Compound, Space group, Functional, Result
Ta2NbMo2, C2/m, r2SCAN, colour CIELAB (L*) 79; colour CIELAB (a*) 1; colour CIELAB (b*) 0.00; colour CIELAB (C*) 1
Cr2TiO5, Cmcm, r²SCAN+U, "electrons per atom (filled shells, Cr 3d) 4.1; band centre from the valence band top (filled shells, Cr 3d) -2.83 eV; electrons per atom (filled shells, Ti 3d) 1.9; band centre from the valence band top (filled shells, Ti 3d) -4.83 eV; electrons per atom (filled shells, O 2p) 5.0; band centre from the valence band top (filled shells, O 2p) -4.29 eV"
LaYIr2Ge4, Immm, r2SCAN, mean Bader basin volume (La) 21.8 Å³; mean Bader basin volume (Y) 14.5 Å³; mean Bader basin volume (Ir) 22.9 Å³; mean Bader basin volume (Ge) 18.8 Å³
Ti4Pd2N, Fd-3m, r2SCAN, mean Bader charge (Ti) 1.38 e; mean Bader charge (Pd) -1.82 e; mean Bader charge (N) -1.88 e
K2Li2CeS4, C2/m, r²SCAN + spin-orbit coupling, valence spin splitting 0.00 meV; valence spin splitting coefficient α 0.00 eV Å; conduction spin splitting 0.00 meV; conduction spin splitting coefficient α 0.00 eV Å
CaYMg2Au4, P4/mmm, r2SCAN, field gradient Vzz (Ca) 0.20 ×10²¹ V/m²; field gradient's asymmetry (Ca) 0.00; quadrupole coupling size (Ca) 0.198 MHz; highest NQR line (Ca) 0.042 MHz; field gradient Vzz (Y) -0.80 ×10²¹ V/m²; field gradient's asymmetry (Y) 0.00
SrHfTaIr2, I-4m2, r2SCAN, volume 21.9 Å³ per atom
NaGe, P21/c, HSE06, calculated band gap 1.24 eV
Zr2FePd9, P4/mmm, r2SCAN, states at the Fermi level 0.16 per eV per atom
YFeCrO5, P21/c, r²SCAN+U, field gradient Vzz (Y) -5.42 ×10²¹ V/m²; field gradient's asymmetry (Y) 0.65; field gradient Vzz (Fe) 5.15 ×10²¹ V/m²; field gradient's asymmetry (Fe) 0.49; field gradient Vzz (Cr) -7.52 ×10²¹ V/m²; field gradient's asymmetry (Cr) 0.21
CaNbPd6, P4/mmm, r2SCAN, interband ε2 (0.5 eV) 14; interband ε2 (0.75 eV) 10; interband ε2 (1 eV) 25; interband ε2 (1.25 eV) 27; interband ε2 (1.5 eV) 37; interband ε2 (2 eV) 34
Sc4SiTe, C2/c, r2SCAN, plasma frequency 1.25 eV; rms Fermi velocity 1.60 ×10⁵ m/s; resistivity times mean free path 55.3 ×10⁻¹⁶ Ω m²; lowest plasma frequency 1.02 eV; highest plasma frequency 1.45 eV; resistivity times mean free path along best axis 42.8 ×10⁻¹⁶ Ω m²